Calculated properties

formula, case, method, maximum retarding force on the recoiling SiBr fragment [eV/Å], upward displacement of the SiBr at maximum restoring force [angstrom], SiBr exit angle relative to the normal as it clears the surface [deg], in-plane centre-of-mass kinetic energy of the SiBr group as it comes free [eV], internal (rotational + vibrational) kinetic energy of the ejected SiBr as it comes clear [eV], total kinetic energy of the slab atoms at the moment the SiBr comes clear [eV]
"Si(100)-(2×1), with one Br on each dimer atom", "recoil ejection of SiBr from the surface, kick along the outward normal to the group SiBr as a whole, which has 3 Si-Si bonds to the surface and whose Si lies 2.10 Å below the highest atom, 1.18 nm² cell at 0 K, one trajectory after a recoil of 17.36 eV", r²SCAN molecular dynamics, 4.72, 1.28, 4, 0.05, 0.53, 0.62